First-principles data

Crystal; Symmetry; Method; Remark; net magnetization [Bohr magnetons per atom]
NiO15V9; #2; DFT-r2SCAN; the magnetic order is undecided; 0.6